{"compound": "wurtzite GaN", "space_group": "P63mc", "system": "Cr on Ga's site, net spin 2 μB at charge +1 and 3 μB at charge 0", "method": "HSE", "remark": "such energies were too low in their lab check", "vertical optical emission energy, conduction band to defect, charge +1 before capture [eV]": 0.42, "vertical optical ionization energy, electron to the conduction band, initial charge state 0 [eV]": 1.95, "vertical luminescence energy for valence-band hole capture, initial defect charge 0 [eV]": 1.26, "vertical hole photoionization energy of the defect in charge state +1 [eV]": 2.80}
{"compound": "cubic diamond (carbon)", "system": "V_C defect, total magnetization (μB): 0 for q = 0, 1 for q = -1, metastable minimum for q = -1", "method": "DD-r2SCAN", "remark": "the spin is unsure; may be a broken-symmetry spin state; such values missed their lab check", "vertical optical emission energy, conduction band to defect, charge 0 before capture [eV]": 2.72, "vertical optical ionization energy, electron to the conduction band, initial charge state -1 [eV]": 2.97, "vertical luminescence energy for valence-band hole capture, initial defect charge -1 [eV]": 2.62, "vertical hole photoionization energy of the defect in charge state 0 [eV]": 2.86}
{"compound": "hafnium zirconate", "space_group": "Pc", "system": "Cu_Hf defect, total magnetization (μB): 2 for q = -1, 1 for q = -2", "method": "HISS", "remark": "such values missed their lab check", "vertical optical emission energy, conduction band to defect, charge -1 before capture [eV]": 3.73, "vertical optical ionization energy, electron to the conduction band, initial charge state -2 [eV]": 5.90}
{"compound": "beta-trisilicon tetranitride", "system": "N_Si defect, total magnetization (μB): 1 for q = -4, 0 for q = -5", "method": "DD-r2SCAN", "remark": "one charge is never the lowest (negative U); the same atoms are lower as another defect; an unsure charge correction; such values missed their lab check", "vertical optical emission energy, conduction band to defect, charge -4 before capture [eV]": 0.19, "vertical optical ionization energy, electron to the conduction band, initial charge state -5 [eV]": 3.19, "vertical luminescence energy for valence-band hole capture, initial defect charge -5 [eV]": 3.76, "vertical hole photoionization energy of the defect in charge state -4 [eV]": 6.76}
{"compound": "monoclinic gallium sesquioxide", "system": "Cr_Ga defect, Ga site with O coordination number 4 and average bond distance 1.84 Å, supercell moment 1 μB for charge +2, 2 μB for charge +1, metastable atomic arrangement for charge +1", "method": "DD-r2SCAN", "remark": "such values missed their lab check", "vertical optical emission energy, conduction band to defect, charge +2 before capture [eV]": 2.90, "vertical optical ionization energy, electron to the conduction band, initial charge state +1 [eV]": 5.39}
{"compound": "monoclinic ZrO2", "space_group": "P21/c", "system": "Te on O's site, on the O site with 4 Zr neighbours at a mean 2.21 Å, net spin 1 μB at charge +3 and 0 μB at charge +2, in a metastable form at charge +2", "method": "DD-r2SCAN", "remark": "it has rearranged away from the named sites; one charge is never the lowest (negative U); the host also self-traps holes; such values missed their lab check", "vertical luminescence energy for valence-band hole capture, initial defect charge +2 [eV]": 1.63, "vertical hole photoionization energy of the defect in charge state +3 [eV]": 4.17}
{"compound": "monoclinic HfO2", "space_group": "P21/c", "system": "Rh on Hf's site, net spin 0 μB at charge -3 and 1 μB at charge -4, in a metastable form at charge -3", "method": "HISS", "remark": "a lower electronic state was found; one charge is never the lowest (negative U); the host also self-traps holes; such values missed their lab check", "vertical luminescence energy for valence-band hole capture, initial defect charge -4 [eV]": 4.04}
{"compound": "α-aluminum(III) oxide", "system": "Au_i defect, total magnetization (μB): 1 for q = 0, 0 for q = -1", "method": "HISS", "remark": "one charge is never the lowest (negative U); such values missed their lab check", "vertical optical emission energy, conduction band to defect, charge 0 before capture [eV]": 1.64, "vertical optical ionization energy, electron to the conduction band, initial charge state -1 [eV]": 5.16, "vertical luminescence energy for valence-band hole capture, initial defect charge -1 [eV]": 4.28, "vertical hole photoionization energy of the defect in charge state 0 [eV]": 7.80}
{"compound": "zinc-blende SiGe", "system": "Pt_Si defect, ordered compound, not a random alloy, M_tot(q = 0) = 2 μB, M_tot(q = -1) = 1 μB", "method": "r²SCAN", "remark": "the same atoms are lower as another defect; the spin is unsure; a lower electronic state was found; such energies were too low in their lab check", "vertical optical emission energy, conduction band to defect, charge 0 before capture [eV]": 0.17, "vertical optical ionization energy, electron to the conduction band, initial charge state -1 [eV]": 0.39, "vertical luminescence energy for valence-band hole capture, initial defect charge -1 [eV]": 0.39, "vertical hole photoionization energy of the defect in charge state 0 [eV]": 0.60}
{"compound": "4H-carborundum", "system": "Re_Si defect, at the k site of Si, total magnetic moment 2 μ_B for q = +1 and 1 μ_B for q = 0", "method": "HSE", "remark": "such energies were too low in their lab check", "vertical optical emission energy, conduction band to defect, charge +1 before capture [eV]": 0.91, "vertical optical ionization energy, electron to the conduction band, initial charge state 0 [eV]": 1.47, "vertical luminescence energy for valence-band hole capture, initial defect charge 0 [eV]": 1.67, "vertical hole photoionization energy of the defect in charge state +1 [eV]": 2.23}
{"compound": "α-quartz SiO2", "space_group": "P3221", "system": "interstitial Si, net spin 1 μB at charge +3 and 0 μB at charge +2", "method": "r²SCAN", "remark": "one charge is never the lowest (negative U); an unsure charge correction; such energies were too low in their lab check", "vertical optical emission energy, conduction band to defect, charge +3 before capture [eV]": 4.07, "vertical hole photoionization energy of the defect in charge state +3 [eV]": 2.54}
{"compound": "diamond-cubic Ge", "space_group": "Fd-3m", "system": "vacancy of Ge next to interstitial F, net spin 0 μB at charge +1 and 1 μB at charge 0", "method": "HISS", "remark": "such values missed their lab check", "vertical optical emission energy, conduction band to defect, charge +1 before capture [eV]": 0.72, "vertical hole photoionization energy of the defect in charge state +1 [eV]": 0.34}
{"compound": "diamond cubic elemental silicon", "space_group": "Fd-3m", "system": "Ti_Si defect, total magnetization (μB): 0 for q = 0, 1 for q = -1", "method": "HISS", "remark": "such values missed their lab check", "vertical optical emission energy, conduction band to defect, charge 0 before capture [eV]": 0.40, "vertical optical ionization energy, electron to the conduction band, initial charge state -1 [eV]": 0.47, "vertical luminescence energy for valence-band hole capture, initial defect charge -1 [eV]": 0.95, "vertical hole photoionization energy of the defect in charge state 0 [eV]": 1.02}
{"compound": "hafnium(IV) silicate", "space_group": "I41/amd", "system": "V_Si defect, total magnetization (μB): 1 for q = -3, 0 for q = -4, metastable minimum for q = -3", "method": "DD-r2SCAN", "remark": "one charge is never the lowest (negative U); an unsure charge correction; such values missed their lab check", "vertical optical emission energy, conduction band to defect, charge -3 before capture [eV]": 3.79, "vertical optical ionization energy, electron to the conduction band, initial charge state -4 [eV]": 6.54, "vertical luminescence energy for valence-band hole capture, initial defect charge -4 [eV]": 2.05, "vertical hole photoionization energy of the defect in charge state -3 [eV]": 4.80}
{"compound": "wurtzite aluminium nitride", "system": "V_Al–Y_Al center, total magnetization (μB): 1 for q = -2, 0 for q = -3, metastable minimum for q = -2", "method": "HSE", "remark": "such energies were too low in their lab check", "vertical optical emission energy, conduction band to defect, charge -2 before capture [eV]": 2.06, "vertical optical ionization energy, electron to the conduction band, initial charge state -3 [eV]": 3.65, "vertical luminescence energy for valence-band hole capture, initial defect charge -3 [eV]": 1.94, "vertical hole photoionization energy of the defect in charge state -2 [eV]": 3.53}
{"compound": "InGaZnO4", "space_group": "P2/m", "system": "Li on Zn's site next to interstitial H, with its cations ordered, net spin 1 μB at charge +1 and 0 μB at charge 0", "method": "HISS", "remark": "such values missed their lab check", "vertical optical emission energy, conduction band to defect, charge +1 before capture [eV]": 1.98, "vertical hole photoionization energy of the defect in charge state +1 [eV]": 2.06}
{"compound": "cubic gallium monophosphide", "system": "Ru_Ga defect, total magnetization (μB): 2 for q = -1, 3 for q = -2", "method": "r²SCAN", "remark": "the spin is unsure; such energies were too low in their lab check", "vertical optical emission energy, conduction band to defect, charge -1 before capture [eV]": 0.10, "vertical optical ionization energy, electron to the conduction band, initial charge state -2 [eV]": 0.40, "vertical luminescence energy for valence-band hole capture, initial defect charge -2 [eV]": 1.44, "vertical hole photoionization energy of the defect in charge state -1 [eV]": 1.75}
{"compound": "zinc-blende indium monophosphide", "system": "Au_In defect, total magnetization (μB): 2 for q = 0, 1 for q = -1", "method": "DD-r2SCAN", "remark": "the spin is unsure; such values missed their lab check", "vertical optical emission energy, conduction band to defect, charge 0 before capture [eV]": 0.81, "vertical optical ionization energy, electron to the conduction band, initial charge state -1 [eV]": 1.08, "vertical luminescence energy for valence-band hole capture, initial defect charge -1 [eV]": 0.40, "vertical hole photoionization energy of the defect in charge state 0 [eV]": 0.67}